DFT results

When K2NaCl3 (potassium sodium chloride) (space group #164) is calculated with r2SCAN, the bulk modulus is 21 GPa.

When TiTa2 intermetallic (space group #136) is calculated with r2SCAN, the bulk modulus is 174 GPa.

When Cu2MgO4 (copper magnesium oxide) (space group #141) is calculated with r2SCAN+U+rVV10, the bulk modulus is 93 GPa.

When ScHf3Si4 (scandium hafnium silicide) (space group #6) is calculated with r2SCAN, the bulk modulus is 146 GPa.

We ran r2SCAN on MgPuO4 (magnesium plutonium oxide) (space group #65) and found that its bulk modulus is 136 GPa.

When PdSnS (space group P213) is calculated with r2SCAN+rVV10, the bulk modulus is 109 GPa.

We ran r2SCAN+U on Ba3V2O7 (barium vanadium oxide) (space group #139) and found that its bulk modulus is 116 GPa.

When D022-TiGa3 (space group #139) is calculated with r2SCAN, the bulk modulus is 113 GPa.

When Sr2ZnUO6 (space group P21/c) is calculated with r2SCAN, the bulk modulus is 127 GPa.

When Sc5Ru intermetallic (space group #12) is calculated with r2SCAN, the bulk modulus is 67 GPa.

We ran r2SCAN on SrMgAg2 intermetallic (space group #51) and found that its bulk modulus is 36 GPa.

When Fe4Co8Ga3Si (iron cobalt gallium silicide) (space group #166) is calculated with r2SCAN, the bulk modulus is 213 GPa.

We ran r2SCAN on MnPt5Si (space group P4/mmm) and found that its bulk modulus is 223 GPa.

When ScNiAl2 intermetallic (space group #63) is calculated with r2SCAN, the bulk modulus is 114 GPa.

When CaMnZr2O6 (calcium manganese zirconium oxide) (space group #146) is calculated with r2SCAN+U, the bulk modulus is 145 GPa.

When LaPd3Se4 (lanthanum palladium selenide) (space group #223) is calculated with r2SCAN+rVV10, the bulk modulus is 96 GPa.